First-principles data

La4SrBa2O9 (space group R3, No. 146) by PBEsol+D3 → E_f -3.3 eV per atom
VHfSe3Te (space group P3m1, No. 156) by r2SCAN+D3(BJ) → E_f -1.0 eV per atom
Cd7S4Te3 (space group R3m, No. 160) by GGA-PBEsol → E_f -0.5 eV per atom
PdGeS2Se (space group C2/m, No. 12) by rVV10 → E_f -0.4 eV per atom
V2Te (space group P4/nmm, No. 129) by r2SCAN+rVV10 (remark: doubtful: it includes the strain energy of another functional's geometry) → E_f -0.2 eV per atom
magnesium indium oxide (space group Cmcm, No. 63) by GGA-PBEsol → E_f -1.8 eV per atom
Tl4LiF5 (space group I4/m, No. 87) by GGA-PBEsol → E_f -1.9 eV per atom
GaZnZr2Sc4C2 (space group I4/mmm, No. 139) by r2SCAN+SOC → E_f -0.7 eV per atom
Ga2AgV (space group P4/mmm, No. 123) by r2SCAN meta-GGA → E_f -0.1 eV per atom
ZnRbAs (space group P4/nmm, No. 129) by GGA-PBEsol → E_f -0.4 eV per atom
MoSi5Sn6 (space group P3m1) by MACE-MPA-0 (machine-learned potential) → E_f 0.4 eV per atom
Cs2PoBr2Cl4 (space group I4/mmm, No. 139) by r2SCAN+rVV10 (remark: doubtful: it includes the strain energy of another functional's geometry) → E_f -1.6 eV per atom